{"compound": "orthorhombic perovskite yttrium indium oxide", "system": "mercury substituting for indium (HgIn), 1 out of 8", "method": "SevenNet-0+D3(BJ) (machine-learned potential)", "substitution energy E_sub [eV]": 4.09}
{"compound": "AsTe2", "space_group": "C2/m", "system": "Br substituting for Te (3-fold site), 1 in 24", "method": "optPBE-vdW", "substitution energy E_sub [eV]": -0.95}
{"compound": "YI3", "system": "La substituting for Y in a sheet, 1 in 8", "method": "PBEsol", "substitution energy E_sub [eV]": -0.20}
{"compound": "diamond (carbon)", "system": "substitutional phosphorus dopant (PC), 1 out of 32", "method": "PET-MAD-S 1.6 (machine-learned potential)", "substitution energy E_sub [eV]": 3.06}
{"compound": "Sn2Pt9Sc", "space_group": "P4/mmm, No. 123", "system": "bismuth substituting for tin (BiSn), 1 out of 4", "method": "HSE06", "remark": "doubtful: it includes the strain energy of another functional's geometry", "substitution energy E_sub [eV]": 1.51}
{"compound": "CuBa2N2", "space_group": "I4/mmm, No. 139", "system": "potassium substituting for barium (KBa), 1 out of 10", "method": "r2SCAN", "substitution energy E_sub [eV]": 2.15}
{"compound": "NiIn2Te4", "space_group": "I-4", "system": "Sb substituting for Te, 1 in 20", "method": "r2SCAN", "substitution energy E_sub [eV]": 0.65}
{"compound": "Cu4Ba2GeSb3", "space_group": "C222, No. 21", "system": "bismuth substituting for antimony (BiSb) (4-fold site), 1 out of 9", "method": "HSE06", "substitution energy E_sub [eV]": 0.36}
{"compound": "α-ThSi2-type calcium disilicide", "system": "hafnium substituting for calcium (HfCa), 1 out of 10", "method": "HSE06", "remark": "doubtful: it includes the strain energy of another functional's geometry", "substitution energy E_sub [eV]": 0.84}
{"compound": "CoHf6Se2", "space_group": "P31m, No. 157", "system": "tellurium substituting for selenium (TeSe), 1 out of 6", "method": "LDA", "remark": "doubtful: it includes the strain energy of another functional's geometry", "substitution energy E_sub [eV]": 0.96}
{"compound": "AlGa7N5As3", "space_group": "P3m1, No. 156", "system": "lead substituting for gallium (PbGa) (next to 1 N), 1 out of 14", "method": "LDA", "remark": "doubtful: it includes the strain energy of another functional's geometry", "substitution energy E_sub [eV]": 3.23}
{"compound": "CsNO2 (cesium nitrite)", "space_group": "P3121, No. 152", "system": "rubidium substituting for cesium (RbCs), 1 out of 9", "method": "LDA", "remark": "doubtful: it includes the strain energy of another functional's geometry", "substitution energy E_sub [eV]": 0.06}
{"compound": "HgAg2GeSTe3", "space_group": "Cm, No. 8", "system": "chlorine substituting for sulfur (ClS), 1 out of 4", "method": "r2SCAN+rVV10", "remark": "doubtful", "substitution energy E_sub [eV]": 0.13}
{"compound": "SnAg2Se2Te", "space_group": "Cm, No. 8", "system": "phosphorus substituting for tellurium (PTe), 1 out of 6", "method": "r2SCAN+D3(BJ)-ATM+SOC", "remark": "doubtful: it includes the strain energy of another functional's geometry", "substitution energy E_sub [eV]": 0.65}
{"compound": "In3Ga5Se4S4", "space_group": "P1", "system": "As substituting for S (site 2 of 4), 1 in 8", "method": "rVV10", "substitution energy E_sub [eV]": 1.58}
{"compound": "Y2Au2Pb", "space_group": "P42/mnm", "system": "Sn substituting for Pb, 1 in 8", "method": "r2SCAN", "substitution energy E_sub [eV]": -0.22}
{"compound": "A-lanthanum oxide", "system": "sulfur substituting for oxygen (SO) (6-fold site), 1 out of 18", "method": "MACE-MPA-0 (machine-learned potential)", "substitution energy E_sub [eV]": 2.21}
{"compound": "stibnite antimony trisulfide", "system": "carbon substituting for sulfur (CS) (2-fold site), 1 out of 24", "method": "LDA", "remark": "doubtful: it includes the strain energy of another functional's geometry", "substitution energy E_sub [eV]": 5.30}
{"compound": "Cu2C3S3", "space_group": "P-1, No. 2", "system": "platinum substituting for sulfur (PtS) (site 2 of 3), 1 out of 12", "method": "HSE06", "substitution energy E_sub [eV]": 2.07}
{"compound": "RhIr4Y2B4", "space_group": "Fmmm, No. 69", "system": "palladium substituting for iridium (PdIr) (site 1 of 2), 1 out of 12", "method": "BEEF-vdW", "remark": "doubtful: it includes the strain energy of another functional's geometry", "substitution energy E_sub [eV]": 0.79}
{"compound": "CdCN2 (cadmium cyanamide)", "space_group": "R-3m, No. 166", "system": "boron substituting for carbon (BC), 1 out of 16", "method": "r2SCAN", "substitution energy E_sub [eV]": 0.38}
{"compound": "Al3Ga5Sb8", "space_group": "Cmm2, No. 35", "system": "selenium substituting for antimony (SeSb) (next to 3 Al and 1 Ga), 1 out of 16", "method": "HSE06", "remark": "doubtful: it includes the strain energy of another functional's geometry", "substitution energy E_sub [eV]": 0.15}
{"compound": "P2Se", "space_group": "P21/m, No. 11", "system": "antimony substituting for selenium (SbSe), 1 out of 8", "method": "BEEF-vdW", "substitution energy E_sub [eV]": 0.71}
{"compound": "Ca2NbNi3As4", "space_group": "C222", "system": "Pb substituting for As (site 3 of 3), 1 in 12", "method": "optB88-vdW", "remark": "doubtful: it includes the strain energy of another functional's geometry", "substitution energy E_sub [eV]": 2.03}
{"compound": "MnNi3S4", "space_group": "P-43m", "system": "As substituting for S, 1 in 16", "method": "r2SCAN+rVV10+SOC", "substitution energy E_sub [eV]": 1.10}
{"compound": "InZnPt2Sr", "space_group": "I-4m2, No. 119", "system": "cadmium substituting for zinc (CdZn), 1 out of 5", "method": "WC", "remark": "doubtful: it includes the strain energy of another functional's geometry", "substitution energy E_sub [eV]": 0.12}
{"compound": "Al3MnLa", "space_group": "R-3m, No. 166", "system": "cobalt substituting for manganese (CoMn), 1 out of 7", "method": "r2SCAN", "substitution energy E_sub [eV]": -0.74}
{"compound": "VMn2As", "space_group": "Fm-3m", "system": "Ge substituting for As, 1 in 8", "method": "HSE06", "substitution energy E_sub [eV]": 0.21}
{"compound": "RuPdGaAl", "space_group": "Pmmm", "system": "Cd substituting for Ga, 1 in 8", "method": "PBEsol", "substitution energy E_sub [eV]": 1.06}
{"compound": "Zr5Pb3Sb", "space_group": "P63/mcm", "system": "Al substituting for Pb, 1 in 12", "method": "PBEsol", "substitution energy E_sub [eV]": 0.05}
{"compound": "Sc8GeAs5", "space_group": "I-4, No. 82", "system": "niobium substituting for scandium (NbSc) (site 2 of 2), 1 out of 16", "method": "PBEsol", "substitution energy E_sub [eV]": 1.14}
{"compound": "tetragonal copper cadmium germanium selenide", "system": "molybdenum substituting for germanium (MoGe), 1 out of 5", "method": "HSE06", "remark": "doubtful: it includes the strain energy of another functional's geometry", "substitution energy E_sub [eV]": 0.84}